NiAuO2(NO3) (space group No. 2) by r2SCAN+rVV10 → energy of formation -0.44 eV/atom